Computed values

With HSE06 ΔSCF on r2SCAN+rVV10 geometries, we obtain for a C atom (in a molecule with no bond to the surface; bonded to 3 H and N; one of 8 alike) of intact adsorbed Hf(NMe2)4 on β-Si3N4(0001) with 6.0 NH2 and 6.0 NH per nm² (coverage 0.67 per nm²) (remark: its lab check passed, but had no case like this) a BE(C 1s) relative to E_vac of the surface prior to adsorption (single-line experimental calibration) of 290.32 eV.
With PBEsol ΔSCF on HSE06 geometries, we obtain for an O atom (bonded to 2 Si at 1.62 to 1.67 Å with an angle of 119°; 3.1 Å from the defect's centre; 0.4 Å into the amorphous SiO2 from the interface) at a Ge dangling bond (backed by two Si and one Ge) (charge 0; spin moment 1 μB; 1.4 Å into the Si0.25Ge0.75 from the interface) in a stack of SiO₂ on strain-free, (001)-oriented Si₀.₂₅Ge₀.₇₅ (remark: atoms' shifts narrowly missed their lab check; one small model of the interface; the alloy is an ordered stand-in) an initial-state part of the defect-induced O 1s BE shift (same atom, with vs. without the defect) of -0.01 eV and a core-hole screening contribution to the O 1s shift with respect to the same atom in the absence of the defect of -0.04 eV.
With r²SCAN, we obtain for an O vacancy with added 2 H near the interface of Al-doped HfO2/SiO2 on Si(001) (0.5 Å into the amorphous SiO2 from interface 2, the first interface of SiO2 with HfO2) (remark: one site in one model; one charge is only metastable; the passivant doesn't stay bonded at the defect; the same calculation in HSE06 missed its lab check) a (+2/0) charge transition level above the Si VBM of -0.64 eV.
With r2SCAN molecular dynamics, we obtain for the recoil ejection of Mg from the surface of clean MgO(100) surface (PKA: Mg, 5 Mg-O bonds to the surface, depth 0.04 Å below the highest atom, recoil energy 18.21 eV at polar angle 50° from the outward normal, random unblocked azimuth, 1.41 nm² cell, 0 K, single MD trajectory) a Mg kinetic energy perpendicular to the surface at 60.93 fs of 1.19 eV, a Mg kinetic energy perpendicular to the surface at 80.39 fs of 0.60 eV and a Mg kinetic energy perpendicular to the surface at 106.52 fs of 0.33 eV.